1. Zn2CoMnO4 (space group #6): r2SCAN+U, for one domain at 0 K unsigned longitudinal piezoelectric modulus d in the c direction 14.0 pC/N